Computed values

| Compound | System | Theory | Remark | ΔE relative to the polar state [meV per 10-atom cell] |
|---|---|---|---|---|
| single CuInP<sub>2</sub>S<sub>6</sub>-type layer of CuSbP<sub>2</sub>S<sub>6</sub> | antipolar configuration, cell rows with alternating polarization, in-plane lattice fixed to the polar form | LDA | not checked against measurements | -70.6 |